Task: estimate the PBEsol result for a (001)-oriented monoclinic Co1 Ni1 Si2 surface in P2_1, monoclinic (4.4 Å slab).
Answer: ⟨dNN⟩ 2.266 Å, z_max − z_min of the slab's atomic positions 2.812 Å and minimum atomic pair distance r_min 2.246 Å

Q: What does SevenNet-l3i5 (machine-learned potential) give for orthorhombic As1 Nb6 P5 in Imm2, orthorhombic?
A: The lowest zone-center optical phonon frequency (negative if imaginary) is 105.0 cm-1.

Task: estimate the r2SCAN+D4 result for rhombohedral ordered InTe0.5Se0.5 in R3m, rhombohedral.
Answer: lowest zone-center optical phonon frequency (negative if imaginary) 37.02 cm-1

Task: estimate the r2SCAN result for a (100)-oriented O'3-NaNiO2 surface (5.0 Å slab).
Answer: ionization potential (IP) 6.40 eV

Q: What does PBEsol give for monoclinic Al4 As2 Ga2 P1 Sb3 in Pm, monoclinic?
A: The average electron effective mass is 0.08 m0.

Q: What does PBEsol give for triclinic ordered Mo0.5W0.5VO4 in P1, triclinic (remark: doubtful: this method may have relaxed the cell to another structure than the given one)?
A: The formation energy per atom is -2.25 eV/atom.

Q: What does PBE give for a (110)-oriented rocksalt CsF surface in Fm-3m, cubic (12.8 Å slab) (remark: doubtful: it includes the strain energy of another functional's geometry)?
A: The surface energy per unit area is 0.22 J/m².

Task: estimate the PBE+D3(BJ) result for a sheet of BiSbSTe2 in R3m (2 layers) (remark: doubtful).
Answer: ionization potential (IP) 4.87 eV